DFT results

Within DFT (r2SCAN), Th2ZrN4 in Pbam is found to have a shear modulus of 78 GPa and a Young's modulus of 205 GPa.

Within DFT (r2SCAN), TbTiSi in #129 is found to have a shear modulus of 58 GPa and a Young's modulus of 144 GPa.

Within DFT (r2SCAN), KAl3Si2F18 in #164 is found to have a shear modulus of 23 GPa and a Young's modulus of 54 GPa.

Within r2SCAN+rVV10, MnP-type zirconium monotelluride in #62 is found to have a shear modulus of 51 GPa and a Young's modulus of 130 GPa.

Y3O in #182 was studied in DFT (r2SCAN), where its shear modulus equals 40 GPa and its Young's modulus equals 101 GPa.

Within r2SCAN+U, Ba2NdFe3O9 in #165 is found to have a shear modulus of 89 GPa and a Young's modulus of 225 GPa.

Within DFT (r2SCAN), Ti2FeAl3 in #166 is found to have a shear modulus of 100 GPa and a Young's modulus of 236 GPa.

Sm2TaC2N in #164 was studied in DFT (r2SCAN), where its shear modulus equals 134 GPa and its Young's modulus equals 326 GPa.

CsTaW3Se2S6 in #194 was studied in r2SCAN+rVV10, where its shear modulus equals 23 GPa and its Young's modulus equals 59 GPa.

Within DFT (r2SCAN), thorium diboride in #191 is found to have a shear modulus of 144 GPa and a Young's modulus of 330 GPa.

KTiW3Si8N16 in #187 was studied in DFT (r2SCAN), where its shear modulus equals 56 GPa and its Young's modulus equals 141 GPa.

Within r2SCAN+rVV10, Mg2HgS3 in #36 is found to have a shear modulus of 18 GPa and a Young's modulus of 49 GPa.